Simulation summary

We ran HSE on Mg4GeO6 (R-3m) and found that its theoretical bandgap is 5.22 eV. When trigonal PbGe5O12 (P-31m) is calculated with HSE, the theoretical bandgap is 2.11 eV. We ran r²SCAN on tetragonal Ni2GaAl2 (I4mm) and found that its theoretical bandgap is 0.00 eV. We ran HSE on Rb2GdYS4 (R-3m) and found that its theoretical bandgap is 3.28 eV. When cubic NaCu3TiSe4 (P-43m) is calculated with HSE, the theoretical bandgap is 2.40 eV. We ran HSE on cubic PtBe4Zn (F-43m) and found that its theoretical bandgap is 0.00 eV. We ran HSE on monoclinic Y2Sc4Si6O21 (P21/c) and found that its theoretical bandgap is 6.72 eV. We ran HSE on monoclinic PbBi(OH)Te2·2H2O (Cm) and found that its theoretical bandgap is 1.83 eV. We ran HSE on CaIr4Sn2Sb10 (P1) and found that its theoretical bandgap is 0.26 eV. When ZnAl4P4S (P3m1) is calculated with HSE, the theoretical bandgap is 1.70 eV. We ran HSE on hexagonal RhSCl (P63mc) and found that its theoretical bandgap is 2.48 eV. When orthorhombic PbCdSiS4 (Pnma) is calculated with HSE, the theoretical bandgap is 3.04 eV. When monoclinic Cu2CdSiTeSe3 (Cm) is calculated with DD-r2SCANH with spin-orbit coupling, the theoretical bandgap is 1.27 eV. We ran HSE on Cs2AuPO4 (C2/m) and found that its theoretical bandgap is 3.08 eV. We ran r2SCAN+rVV10 on Al2SiSe (I-42d) and found that its theoretical bandgap is 1.40 eV. We ran HSE on orthorhombic Sn3I4Cl2 (Pnma) and found that its theoretical bandgap is 2.98 eV.